Computed values

We ran vdW-DF3-opt2 on As3Ga2In [P1, no. 1] and found that its calculated energy separation between the highest filled and lowest empty states is 0.022 eV.
When a neutral Si interstitial in SnSi4 [Cm] (30-atom cell) is calculated with r2SCAN+rVV10, the calculated energy separation between the highest filled and lowest empty states is 0.000 eV.
We ran BLYP on a neutral sulfur-on-selenium antisite defect in ordered Cd0.5Hg0.5S0.5Se0.5 [Pmn2_1, no. 31] (32-atom supercell) and found that its calculated energy separation between the highest filled and lowest empty states is 0.188 eV.
When C substituting for O (site 1 of 2) in ScAlO3 perovskite [Pnma] (8.33% C) is calculated with DD-RSH-CAM, the calculated energy separation between the highest filled and lowest empty states is 2.976 eV, the total spin magnetic moment of the cell is 2 μB and the maximum site-projected spin moment is 1.098 μB.
We ran LDA on a neutral Zn vacancy (site 2 of 3) in HgZn3S3Te [R3m] (32-atom cell) and found that its calculated energy separation between the highest filled and lowest empty states is 0.000 eV.
When a neutral P-on-In antisite (site 2 of 3) in In3GaP4 [I212121] (32-atom cell) is calculated with PBEsol, the calculated energy separation between the highest filled and lowest empty states is 0.000 eV.
We ran PBEsol+D3 on a neutral Pb vacancy in LiNbO3-type ZnPbO3 [R3c] (40-atom cell) and found that its calculated energy separation between the highest filled and lowest empty states is 0.000 eV.
We ran optB88-vdW on ordered Cd0.25Hg0.75Se0.75Te0.25 [R3m, no. 160] and found that its calculated energy separation between the highest filled and lowest empty states is 0.000 eV.
We ran optPBE-vdW on Ge substituting for As (site 3 of 5) in In2Ga6As5Sb3 [P3m1] (1 in 15) and found that its calculated energy separation between the highest filled and lowest empty states is 0.000 eV.
When a tellurium-on-copper substitution in stannite Cu2GeHgS4 [I-42m, no. 121] (on 1 of 10 sublattice sites) is calculated with PBEsol, the calculated energy separation between the highest filled and lowest empty states is 0.000 eV.
When AsCdInS [R3m, no. 160] is calculated with PBEsol, the calculated energy separation between the highest filled and lowest empty states is 0.036 eV.
When FeIn7P8 [P-4m2, no. 115] (dopants on mutually distant sites) is calculated with r2SCAN+rVV10, the calculated energy separation between the highest filled and lowest empty states is 0.134 eV.